Simulation summary

Zr2RuRh (Amm2) by BLYP → density of states within about 0.4 eV of the Fermi level 0.553 states/eV per atom